Calculated properties

triclinic ordered OsSbTe0.5S0.5 (P-1) | PET-MAD-S 1.6 (machine-learned potential) | transverse elastic wave velocity in the polycrystal: 2.930 km s⁻¹ | Debye temperature from elastic wave velocities: 351.2 K